{"formula": "monoclinic Zn₃BeSe₄", "sg": "Pm", "xc": "evGW@r²SCAN", "computed band gap [eV]": 3.57}
{"formula": "tetragonal Ni₂YbSi₂", "sg": "I4/mmm", "case": "biaxial ε∥ = -0.75%, (100) plane", "xc": "hybrid DFT (HSE06)", "volume per atom [Å³ per atom]": 14.9}
{"formula": "monoclinic HgAs₂S₄", "sg": "C2/m", "xc": "DFT-PBEsol", "volume per atom [Å³ per atom]": 21.8}
{"formula": "orthorhombic Ta₄Ti₄SiGe₃", "sg": "Amm2", "case": "(100) in-plane biaxial strain of +2.4%, no out-of-plane cell relaxation", "xc": "hybrid DFT (HSE06)", "computed band gap [eV]": 0.00}